Simulation summary

DLPNO-CCSD(T)/CBS//B3LYP-D4 plus ωB97M-V/SMD solvation gives the reaction SiF3(OSiH3) + H2O → SiH3(OH) + SiF3(OH) in aqueous solution (1 molar in pure water, molecules treated as undissociated, explicit solvent omitted) (remark: checked against only a few measurements) a Gibbs energy of reaction at 25 °C of 4.0 kJ/mol.
LC-ωPBE-D3(BJ)/SMD//B3LYP-D4 gives the reaction HF + SiCl(OSiH3)3 → HCl + SiF(OSiH3)3 in aqueous solution (1 molar in pure water, molecules treated as undissociated, explicit solvent omitted) (remark: checked against only a few measurements; the continuum hydrates HF too weakly) a Gibbs energy of reaction at 25 °C of -37.8 kJ/mol.
DLPNO-CCSD(T)/CBS//B3LYP-D4 plus ωB97M-V/SMD solvation predicts that the reaction H2O2 + SiH2(OH)(SiH2PH2) → H2O + SiH2(OH)(OSiH2PH2) in aqueous solution (1 molar in pure water, molecules treated as undissociated, explicit solvent omitted) (remark: checked against only a few measurements) has a Gibbs energy of reaction at 25 °C of -544.5 kJ/mol.
ωB97M-V/SMD//B3LYP-D4 predicts that the reaction Si(CH3)3(OSiH3) + H2O2 → Si(CH3)3(OOH) + SiH3(OH) in aqueous solution (1 molar in pure water, molecules treated as undissociated, explicit solvent omitted) (remark: checked against only a few measurements) has a Gibbs energy of reaction at 25 °C of 20.1 kJ/mol and an electronic energy of reaction of 23.0 kJ/mol.
LC-ωPBE-D3(BJ)/SMD//B3LYP-D4 predicts that the aqueous reaction H2O2 + H16GeSi9 (SMILES [SiH2]1[SiH]2[SiH2][SiH]3[SiH2][SiH]1[SiH2][GeH]([SiH2]2)[SiH2]3) → H2O + H16GeOSi9 (SMILES [O]1[SiH2][SiH]2[SiH2][SiH]3[SiH2][SiH]([SiH2]2)[SiH2][GeH]1[SiH2]3) (1 molar in pure water, molecules treated as undissociated, explicit solvent omitted) (remark: checked against only a few measurements) has a Gibbs energy of reaction at 25 °C of -385.9 kJ/mol.
ωB97M-V/SMD//B3LYP-D4 predicts that the aqueous-phase process SiF2(NHSiH3)2 + H3PO4 → SiH3(NH2) + SiF2(NHSiH3)(OP(O)(OH)2) (1 molar in pure water, molecules treated as undissociated, explicit solvent omitted) (remark: checked against only a few measurements) has a Gibbs energy of reaction at 25 °C of -17.7 kJ/mol and an electronic energy of reaction of -20.7 kJ/mol.
ωB97M-V/C-PCM//B3LYP-D4 predicts that the aqueous reaction H3PO4 + [In(OH)3(NH2)]⁻ → NH3 + [P(O)(OH)2(OIn(OH)3)]⁻ (1 molar in pure water, molecules treated as undissociated, explicit solvent omitted) (remark: checked against only a few measurements) has a Gibbs energy of reaction at 25 °C of -114.2 kJ/mol.
PBE0-D3(BJ)/SMD//B3LYP-D4 gives the aqueous reaction HF + SiF3(SiH3) → SiF4 + SiH4 (undissociated molecules at 1 mol/L in pure water, no explicit solvent) (remark: checked against only a few measurements; the continuum hydrates HF too weakly) a Gibbs energy of reaction at 25 °C of -113.3 kJ/mol.
ωB97M-V/SMD//B3LYP-D4 gives the aqueous reaction Si(OH)3(C≡CH) + HF → C2H2 + SiF(OH)3 (undissociated molecules at 1 mol/L in pure water, no explicit solvent) (remark: checked against only a few measurements; the continuum hydrates HF too weakly) a Gibbs energy of reaction at 25 °C of -103.0 kJ/mol and an electronic energy of reaction of -102.6 kJ/mol.
DLPNO-CCSD(T)/CBS//B3LYP-D4 plus ωB97M-V/SMD solvation predicts that the reaction H2O2 + Si(GeH3)(SiH3)2(SiH2OH) → H2O + Si(GeH3)(SiH3)2(OSiH2OH) in aqueous solution (1 molar in pure water, molecules treated as undissociated, explicit solvent omitted) (remark: checked against only a few measurements) has a Gibbs energy of reaction at 25 °C of -506.7 kJ/mol.
ωB97M-V/SMD//B3LYP-D4 predicts that the aqueous reaction H2O + GeH2F(GeH3) → GeH4 + GeH2F(OH) (undissociated molecules at 1 mol/L in pure water, no explicit solvent) (remark: checked against only a few measurements) has a Gibbs energy of reaction at 25 °C of -16.2 kJ/mol and an electronic energy of reaction of -1.9 kJ/mol.
r2SCAN-D4/SMD//B3LYP-D4 predicts that the aqueous reaction H15FSi10 (SMILES F[SiH]1[SiH]2[SiH2][SiH]3[SiH2][SiH]([SiH2]2)[SiH2][SiH]1[SiH2]3) + H2O → H17FOSi10 (SMILES O[SiH](F)[SiH]1[SiH2][SiH]2[SiH2][SiH2][SiH2][SiH]([SiH2]2)[SiH2]1) (undissociated molecules at 1 mol/L in pure water, no explicit solvent) (remark: checked against only a few measurements) has a Gibbs energy of reaction at 25 °C of -54.9 kJ/mol.
ωB97M-V/C-PCM//B3LYP-D4 gives the conversion of Al(OH)2(OAlF(OH)(H2O))(H2O) into AlF(OH)2(H2O) and Al(OH)3(H2O) by reaction with H2O in water (1 molar in pure water, molecules treated as undissociated, explicit solvent omitted) (remark: checked against only a few measurements) a Gibbs energy of reaction at 25 °C of 47.3 kJ/mol.
ωB97M-V/C-PCM//B3LYP-D4 predicts that the reaction CH3C(O)OOH + SiHF(GeH3)2 → CH3COOH + SiHF(GeH3)(OGeH3) in aqueous solution (1 molar in pure water, molecules treated as undissociated, explicit solvent omitted) (remark: checked against only a few measurements) has a Gibbs energy of reaction at 25 °C of -455.5 kJ/mol.
ωB97M-V/SMD//B3LYP-D4 gives the reaction HF + Si(NH2)(NHSiH3)3 → SiF(NHSiH3)3 + NH3 in aqueous solution (1 molar in pure water, molecules treated as undissociated, explicit solvent omitted) (remark: checked against only a few measurements; the continuum hydrates HF too weakly) a Gibbs energy of reaction at 25 °C of -90.6 kJ/mol and an electronic energy of reaction of -89.8 kJ/mol.
ωB97M-V/SMD//B3LYP-D4 predicts that the aqueous reaction CH3C(O)OOH + H16Si10 (SMILES [SiH2]1[SiH]2[SiH2][SiH]3[SiH2][SiH]1[SiH2][SiH]([SiH2]2)[SiH2]3) → CH3COOH + H16OSi10 (SMILES O[Si]12[SiH2][SiH]3[SiH2][SiH]([SiH2][SiH]([SiH2]3)[SiH2]1)[SiH2]2) (undissociated molecules at 1 mol/L in pure water, no explicit solvent) (remark: checked against only a few measurements) has a Gibbs energy of reaction at 25 °C of -398.3 kJ/mol and an electronic energy of reaction of -406.6 kJ/mol.
LC-ωPBE-D3(BJ)/SMD//B3LYP-D4 gives the aqueous reaction HF + H10Si5 (SMILES [SiH2]1[SiH2][SiH2][SiH2][SiH2]1) → SiH2F(SiH2SiH2SiH2SiH3) (undissociated molecules at 1 mol/L in pure water, no explicit solvent) (remark: checked against only a few measurements; the continuum hydrates HF too weakly) a Gibbs energy of reaction at 25 °C of -72.8 kJ/mol.
ωB97M-V/SMD//B3LYP-D4 predicts that the aqueous reaction H2O + H6O10Si6 (SMILES O[Si]12O[SiH]3O[SiH]4O[SiH](O3)O[SiH](O[SiH](O4)O1)O2) → H8O11Si6 (SMILES O[SiH]1O[SiH]2O[SiH](O1)O[SiH]1O[SiH](O2)O[Si](O)(O)O1) (1 molar in pure water, molecules treated as undissociated, explicit solvent omitted) (remark: checked against only a few measurements) has a Gibbs energy of reaction at 25 °C of 13.6 kJ/mol and an electronic energy of reaction of -15.1 kJ/mol.
ωB97M-V/C-PCM//B3LYP-D4 gives the aqueous reaction Si(CH3)(OSiH3)3 + HF → SiF(CH3)(OSiH3)2 + SiH3(OH) (undissociated molecules at 1 mol/L in pure water, no explicit solvent) (remark: checked against only a few measurements) a Gibbs energy of reaction at 25 °C of -27.6 kJ/mol.
PBE0-D3(BJ)/SMD//B3LYP-D4 predicts that the aqueous reaction HF + Ge(SiH3)3(SiH2OH) → SiH2F(OH) + GeH(SiH3)3 (undissociated molecules at 1 mol/L in pure water, no explicit solvent) (remark: checked against only a few measurements; the continuum hydrates HF too weakly) has a Gibbs energy of reaction at 25 °C of -103.9 kJ/mol.
DLPNO-CCSD(T)/CBS//B3LYP-D4 plus ωB97M-V/SMD solvation gives the reaction CH3C(O)OOH + SiH2(OH)(SbH2) → CH3COOH + SiH2(OH)(OSbH2) in aqueous solution (1 molar in pure water, molecules treated as undissociated, explicit solvent omitted) (remark: checked against only a few measurements) a Gibbs energy of reaction at 25 °C of -433.3 kJ/mol.
ωB97M-V/SMD//B3LYP-D4 gives the reaction HCl + Zr(OH)3(NH2) → NH3 + ZrCl(OH)3 in aqueous solution (1 molar in pure water, molecules treated as undissociated, explicit solvent omitted) (remark: checked against only a few measurements) a Gibbs energy of reaction at 25 °C of -107.2 kJ/mol and an electronic energy of reaction of -101.1 kJ/mol.
ωB97M-V/SMD//B3LYP-D4 predicts that the reaction in water with HF and Si(OH)3(OHf(OH)3) as reactants and Si(OH)4 and HfF(OH)3 as products (1 molar in pure water, molecules treated as undissociated, explicit solvent omitted) (remark: checked against only a few measurements; the continuum hydrates HF too weakly) has a Gibbs energy of reaction at 25 °C of -39.2 kJ/mol and an electronic energy of reaction of -32.7 kJ/mol.
DLPNO-CCSD(T)/CBS//B3LYP-D4 plus ωB97M-V/SMD solvation predicts that the aqueous-phase process SiF3(CH3) + H3PO4 → CH4 + SiF3(OP(O)(OH)2) (1 molar in pure water, molecules treated as undissociated, explicit solvent omitted) (remark: checked against only a few measurements) has a Gibbs energy of reaction at 25 °C of -62.4 kJ/mol.